DFT results

Mn3Au5 [Cmmm, #65], at 6 GPa
functional: DFT-HSE06
magnetic moment: 1.71 Bohr magnetons per atom

CdVF6 [Fm-3m], spins ferromagnetic
functional: DFT-PBEsol
magnetic moment: 0.12 Bohr magnetons per atom

NaSr2Fe2N3 [C2/c], -4.5% uniaxial strain along [100]
functional: mTASK
magnetic moment: 0.00 Bohr magnetons per atom

Fe2Pt [C2/m, #12], at 3 GPa
functional: DFT-PBEsol
magnetic moment: 1.89 Bohr magnetons per atom

Pd2MnGa [Fm-3m]
functional: WC
magnetic moment: 1.01 Bohr magnetons per atom

V2Mn3CoGa2 [R3m, #160]
functional: DFT-PBEsol
magnetic moment: 0.23 Bohr magnetons per atom

SrSn2NiF8 [P2/m]
functional: DFT-PBEsol
magnetic moment: 0.17 Bohr magnetons per atom

FeNi7 [P-6m2, #187]
functional: DFT (LDA)
magnetic moment: 0.86 Bohr magnetons per atom

Ti4MnSe8 [C2/m, #12]
functional: SOGGA
magnetic moment: 0.26 Bohr magnetons per atom

TiV3Te8 [R-3m, #166], spins parallel
functional: r2SCAN+D3(BJ)
magnetic moment: 0.33 Bohr magnetons per atom

CePt [Pm-3m, #221]
functional: DFT (LDA)
magnetic moment: 0.32 Bohr magnetons per atom

U2Ni3Al [P63/mmc, #194], +2.4% uniaxial strain along [11-20], other dimensions held
functional: DFT-r2SCAN
magnetic moment: 0.57 Bohr magnetons per atom

Mn3Cu2Ag3 [Immm, #71]
functional: DFT-r2SCAN
magnetic moment: 1.60 Bohr magnetons per atom

NbMn2Fe [P4/mmm, #123]
functional: DFT-HSE06
magnetic moment: 1.92 Bohr magnetons per atom

Rb3MnO4 [I-42m], at 2 GPa
functional: DFT-PBEsol
magnetic moment: 0.25 Bohr magnetons per atom

VMoMnGe [F-43m]
functional: PBEsol+SOC
remark: not the ground state; doubtful
magnetic moment: 0.46 Bohr magnetons per atom

SnReS4 [C2/m], on the lattice of SnReSe4
functional: DFT-HSE06
magnetic moment: 0.50 Bohr magnetons per atom

Mn3Pt [P-4m2, #115]
functional: MS-B86bl
magnetic moment: 0.00 Bohr magnetons per atom

CuCl2 (cupric chloride), two-dimensional crystal, -1.2% uniaxial strain in its plane, at right angles to a shortest lattice vector
functional: r2SCAN+D4
magnetic moment: 0.33 Bohr magnetons per atom

Ba3MgFe2O9 [P-3m1]
functional: TASK
magnetic moment: 0.00 Bohr magnetons per atom

MnCl2 [Cmc21]
functional: HISS
magnetic moment: 0.00 Bohr magnetons per atom

TiNi7 [P-6m2], on the lattice of VNi7
functional: DFT-r2SCAN
magnetic moment: 0.29 Bohr magnetons per atom

Co2NiAl2 [R3m, #160]
functional: HSE12
magnetic moment: 0.84 Bohr magnetons per atom

La2FeGaC [P4/mmm, #123], on the lattice of Sc2FeGaC
functional: r2SCAN+rVV10
magnetic moment: 0.11 Bohr magnetons per atom